r²SCAN run on Pr3Si2O8Cl (C2/c) finished: rms displacement of O along the a axis at 298 K = 0.092 Å, rms displacement u_rms of O along [010] at T = 298 K = 0.084 Å, root-mean-square displacement of oxygen along the c axis at 298 K = 0.082 Å, rms displacement of Cl along the a axis at 298 K = 0.099 Å, rms displacement u_rms of Cl along [010] at T = 298 K = 0.102 Å, root-mean-square displacement of chlorine along the c axis at 298 K = 0.241 Å